DFT results

According to G0W0 from r2SCAN, trigonal TmCoCl in P-3m1, no. 164 (start: r²SCAN) has an excited-electron lifetime at 2 eV from one-shot GW of 4.9 fs, a single-shot GW inelastic MFP of excited electrons at 2 eV of 1.2 nm, a τ_h at 2 eV (G₀W₀) of 7.8 fs, a hot-hole inelastic mean free path λ_h at 2 eV from one-shot GW of 1.0 nm, a single-shot GW inelastic MFP of excited electrons at 5 eV of 0.6 nm and a λ_maj/λ_min for electrons at 2 eV (G0W0) of 1.5.